DFT results

In0.3125Ga0.6875Sb/aluminum antimonide heterostructure, coherently strained to (001)-oriented InAs / HSE06 + SOC / electron barrier from the first layer into the second: 0.507 eV / hole barrier from the first layer into the second: 0.551 eV / calculated first layer's gap: 0.362 eV / calculated second layer's gap: 1.419 eV
gallium nitride (10-10) covered by IrGe / r²SCAN with HSE06 band edges (remark: this method failed its lab check) / electron barrier: 0.94 eV / hole barrier: 2.21 eV
3C-SiC (110) covered by Ti2Pd3 / r²SCAN with HSE06 band edges (remark: this method failed its lab check) / electron barrier: 0.52 eV / hole barrier: 1.70 eV
Sn_Ga or Sn_In at the In0.25Ga0.75As/GaAs(001) interface, 1.56 x 10^14 cm^-2 / r²SCAN / energy relative to the main interface site (in place of Ga, in the interior of GaAs): 0.09 eV / energy relative to the main interface site (in place of Ga, in the seventh atomic layer of GaAs): 0.07 eV / energy relative to the main interface site (in place of Ga, in the third atomic layer of GaAs): 0.02 eV / energy relative to the main interface site (in place of Ga, in the first atomic layer of GaAs): 0.03 eV / energy relative to the main interface site (in place of In, in the second atomic layer of In0.25Ga0.75As): 0.08 eV / energy relative to the main interface site (in place of Ga, in the second atomic layer of In0.25Ga0.75As): 0.00 eV